Computed values

With transition-state theory on rev-vdW-DF2//r²SCAN+rVV10, we obtain for the reaction [C2H2N3]* + Mo(CO)6 → [C2H2N3]Mo(CO)5* + CO at a full inhibitor layer of 1,2,4-triazole (bound by triazole + NH2* → C2H2N3* + NH3; 3.4 per nm²), less one molecule per cell, on amorphous Si3N4 with 4.3 NH2 and 4.3 NH per nm² (1.16 nm² cell, gas at 10 Pa) (remark: not checked against measurements; its edge-sharing tetrahedra may be unusually reactive; one patch of a glass that a learned potential made; the slab has a lower form; with estimated vibrations) an Arrhenius activation energy referenced to the adsorbed state at 250 °C of 1.33 eV, a log10 of the first-order rate constant for reaction of the adsorbed species, in s⁻¹, at 250 °C of 0.0, a log10 of the reverse rate constant in s⁻¹ at 250 °C of 4.4, an Arrhenius-form activation energy for release of the gaseous product from the surface at 250 °C of 0.17 eV, a log10 of the desorption rate constant of the gaseous product in s⁻¹ at 250 °C of 12.8 and a log10 of the reaction probability at 250 °C of -11.6.

With HSE06-D3(BJ) on r²SCAN+rVV10 geometries, we obtain for one H atom on unsupported pristine single-layer graphene (permeation TS) (remark: the spin state depends on the k-mesh) a total spin moment Ms of 1 Bohr magnetons.

Calculations on the gas-phase reaction Sc(MeCp)3 → Sc(MeCp)2 + MeCp with rev-vdW-DF2//PBE0-D3(BJ) (remark: not checked against measurements) yield a ΔH_298K of reaction of 283.1 kJ mol⁻¹.

With r²SCAN+rVV10, we obtain for a full inhibitor layer of methoxytrimethylsilane (bound by SiMe3(OMe) → SiC4H11O* + ½ H2) on bare TiN(100) (1.78 nm² cell, 2.2 molecules per nm²) (remark: its electronic state is in doubt; this layer may not form) a mean d(C-Ti) of the bonds to the surface of 2.21 Å, a mean d(O-Ti) of the bonds to the surface of 2.22 Å, a mean Bader charge of the largest adsorbed fragment of a molecule of -0.62 e and a change in cell dipole moment relative to the uninhibited surface, positive with the positive end outward of -0.01 e Å.

Calculations on F substituting for one Ti atom at a depth of 1.3 Å in Al-terminated Al3Ti(110) (fluorine relaxes away from the ideal site) with BEEF-vdW on rescaled rev-vdW-DF2 geometries (remark: the same calculation in rev-vdW-DF2 missed its lab check on pure metals; metastable, as the impurity lies lower away from the site) yield a F_Ti defect formation energy with chemical potentials fixed by gas-phase HF minus ½ H2 for F and the elemental solid for Ti of 1.02 eV and a segregation energy ΔE_seg referenced to a like site 4.0 Å beneath the surface (negative values favour this site) of -0.79 eV.

With r²SCAN + T-matrix and Boltzmann transport, we obtain for Co_In in bixbyite indium oxide (indium site of S6 point symmetry, uncharged, [defect] = 1 × 10²⁶ m⁻³) (remark: this method missed its lab check) a LTC at 300 K with the defect modelled solely by its mass difference ΔM of 13.1 W m⁻¹ K⁻¹ and a lattice thermal conductivity at 300 K with defect scattering from force-constant changes only of 12.9 W m⁻¹ K⁻¹.

With r²SCAN+rVV10, we obtain for the reaction O-[C6H11]* + Ru(EtCp)2 → O-Ru(EtCp)* + [C6H11]EtCp (Ru(EtCp)2 = bis(ethylcyclopentadienyl)ruthenium) at a full inhibitor layer of 3-hexyne (bound by hexyne + H* → C6H11*; 2.5 per nm²) on amorphous HfO2 with 6.7×10¹⁴ OH/cm² (1.19 nm² periodic slab model) (remark: an unconfirmed saddle; one patch of a glass that a learned potential made) a Bader partial charge on the reacting O atom in the transition-state structure of -1.18 e and a Bader partial charge on the reacting Ru atom in the transition-state structure of 0.79 e.

With HSE, we obtain for Er on Ta's site in B-Ta2O5 (space group C2/c) (with the pure elements as reservoirs) (remark: a hybrid suits this metal reservoir poorly; the guest's 4f shell is frozen; not checked against measurements) a defect formation energy at mid-gap of 1.40 eV, a favoured charge state with the Fermi energy at the middle of the band gap of -2 e, a defect formation energy of the 0 charge state for EF at the valence band edge of 3.83 eV and a defect formation energy of the -2 charge state for EF at the valence band edge of 6.16 eV.

Calculations on AB-type thermal ALD of Ru on Ru(0001) (A = CpRu(CO)2Me, B = N2O) (doses: 10 Pa for 2 s then 100 Pa for 10 s, with 5 s purges) with a mean-field microkinetic model on RPBE//rev-vdW-DF2 (worse than guessing on published processes) (remark: this model missed its lab check; the model has no sink for the precursor's carbon, so any that stays limits growth; self-limited growth) yield a net growth per cycle (GPC) of Ru at 400 °C of 0.54 atoms/nm².

Calculations on cyclo[C(CH)CHCHCHCH] on the Ni termination of δ-Ni2Si(100) (cell axes b < a < c) with optB88-vdW//rev-vdW-DF2 (remark: the same calculation in rev-vdW-DF2 missed its lab check) yield a formation energy relative to CH4(g) and H2(g) of 6.10 eV.

With ωB97X-D3(BJ), we obtain for the reactant complex of the gas-phase ligand exchange Sc(MeCp)3 + AlH3 → ScH(MeCp)2 + AlH2(MeCp) (spin singlet) an Al–C distance (bond formed in the reaction) of 2.26 Å and an Al-C Mayer bond order (bond formed by the reaction) of 0.49.

With HSE06 (relaxed in HSE06), we obtain for substitutional F on the O site in amorphous In-Ga-O (In:Ga = 1:2) (O site originally coordinated by Ga (1.78 Å) and two In (2.05, 2.12 Å), EF at the CBM, referenced to ½F2 and ½O2) (remark: a learned potential made the glass; not checked against measurements; one site in one model; includes a lasting rearrangement of the glass) an E_form, charge state -1 of -0.03 eV.